DFT results

RPBE predicts that interstitial C at the asymmetric 31° grain boundary (-5 -3 4)/(-3 2 1) in θ-CuAl2 (site ranked 50 of 95 from the most stable by a learned potential, 0.91 solute atoms per nm²) (remark: not checked against measurements) has an E_seg (vs. most stable site in bulk CuAl2, negative = bound) of 0.33 eV.